compound; space group; case; method; remark; result
MoIr2; -; slab cut parallel to the (001) plane, about 11 Å thick ({0001} on the underlying hexagonal axes), with Ni for the outermost Ir; r²SCAN; -; density of states within about 0.2 eV of the Fermi energy 0.909 states/eV per atom
Pd4SiP; I41/amd; (110) surface, 4.0 Å film; r²SCAN; -; density of states within about 0.2 eV of the Fermi energy 0.501 states/eV per atom
LiLaSn2; Cmcm; -; r²SCAN; -; density of states within about 0.2 eV of the Fermi energy 0.276 states/eV per atom
Mo2C; R-3m; (11-20) surface, 8.9 Å film; HSE06; -; density of states within about 0.2 eV of the Fermi energy 0.525 states/eV per atom
Pt2Cu; -; (0001) film, about 13 Å thick, with Pd for the outermost Pt; LDA (VWN); doubtful; density of states within about 0.2 eV of the Fermi energy 0.965 states/eV per atom
PtNi2B; Cmcm; (001) surface, 10.5 Å film; PBEsol; -; density of states within about 0.2 eV of the Fermi energy 0.637 states/eV per atom
ErAgTe2; P-421m; (100) surface, 3.5 Å film; PBEsol+U+SOC; -; "density of states within about 0.2 eV of the Fermi energy 1.139 states/eV per atom; maximum site-projected spin moment 2.444 μ_B; maximum absolute site-resolved orbital moment m_orb 2.794 μ_B"
Co2Ni7; P-31m; -; HSE06; -; "density of states within about 0.2 eV of the Fermi energy 0.235 states/eV per atom; DOS spin polarization near EF -1.63 %; maximum site-projected spin moment 2.045 μ_B"